Simulation summary

RPBE//r2SCAN+rVV10 predicts that the reaction H(surface) + 1/2 F2(g) → F(surface) + 1/2 H2(g) on diamond(100)-(2×1), with one H on each dimer atom, after replacing 4.0 H per nm² by F (periodic surface cell, 1.01 nm² in area) (remark: r2SCAN+rVV10 missed its lab check on metals) has a mean reaction energy (from zero up to this coverage) of -1.85 eV. rev-vdW-DF2 gives an ordered monolayer of the phosphonic acid C4H11O3P (R-PO(OH)2 → RPO3* + H2, R = butyl) on bare RuAl(110) (remark: not checked against measurements; r2SCAN+rVV10's magnetism here may be an artefact; a small difference, which magnifies errors; at one density or more, the molecules pull a cation off the surface, and may etch it) a reaction energy per added molecule (on going from 3.19 to 3.99 per nm², negative if favourable) of 0.6 eV. r²SCAN predicts that a substitutional beryllium dopant ($\mathrm{Be_{Nb}}$) in Nb (Im$\bar{3}$m) has a Bader charge of Be of -0.13 e, a magnetic moment of Be of 0 μB, a relaxation volume of -7.2 Å³ and a shortest Be-Nb distance of 2.81 Å. GGA-PBEsol predicts that a single Ti adatom on monolayer 1T-PtSe2 (including any reaction with the surface) (remark: the same calculation in r2SCAN+rVV10 missed its lab check; an atom lies within the surface; it reacts with the surface, and a lower structure may well be missing) has a binding energy against the free atom (positive if bound) of 6.21 eV.